Computed values

Formula	Theory	Remark	Jump rate per path along the easiest diffusion direction at 25 °C [s⁻¹]	Jump rate per path along the easiest diffusion direction at 100 °C [s⁻¹]
lone Ti atom adsorbed on Ni(111) with both in-plane lattice constants expanded by 1.5%	transition-state theory on RPBE	not checked against measurements	2e+10	5.5e+10